Computed values

| crystal | symmetry | system | method | remark | result |
|---|---|---|---|---|---|
| yavapaiite-type BaGe(PO4)2 | C2/m | C on O's site, site 8j at 0.02 0.25 0.32 | r²SCAN with HSE06 band edges | further charges may be stable | unpaired electron number in the q = +4 state 0.00; unpaired electron number in the q = +2 state 0.00; unpaired electron number in the q = 0 state 2; unpaired electron number in the q = -1 state 1; unpaired electron number in the q = -2 state 0.00 |
| orthorhombic Al2 O5 Sr2 | Ima2, No. 46 | point defect V_O, 8c site (0.01, 0.75, 0.25) | r²SCAN with HSE06 band edges | further charges may be stable | unpaired electron number in the q = +2 state 0.00; unpaired electron number in the q = +1 state 1; unpaired electron number in the q = 0 state 0.00 |